First-principles data

With DFT-HSE06, we obtain for MgGaAlSe2STe (P1) a D_calc of 3.919 g/cm³, an average nearest-neighbour interatomic distance of 2.391 Å, an a-axis length of 5.748 Å, a cell parameter along the b axis of 5.972 Å, a length of lattice vector c of 6.707 Å and an average bond length from Se to its 3 closest atoms of 2.477 Å.

With DFT-r2SCAN, we obtain for BaSr5O6 (P-62m) a D_calc of 5.304 g/cm³, an average nearest-neighbour interatomic distance of 2.540 Å, an a-axis length of 6.219 Å, a length of lattice vector c of 6.275 Å, an average bond length from Ba to its 6 closest atoms of 2.674 Å and an average bond length from Sr to its 6 closest atoms of 2.586 Å.

With DFT-r2SCAN, we obtain for Pb3GeSe4 (P4/mmm) a D_calc of 7.520 g/cm³, an average nearest-neighbour interatomic distance of 2.942 Å, an a-axis length of 4.291 Å, a length of lattice vector c of 12.11 Å and an average nearest-neighbor distance at the 6-coordinate Ge site of 2.976 Å.

Calculations on Y2PtAg (Amm2) with DFT-r2SCAN yield a D_calc of 8.600 g/cm³, an average nearest-neighbour interatomic distance of 2.939 Å, an a-axis length of 4.602 Å, a cell parameter along the b axis of 3.785 Å, a length of lattice vector c of 10.66 Å and an average nearest-neighbor distance at the 9-coordinate Ag site of 2.999 Å.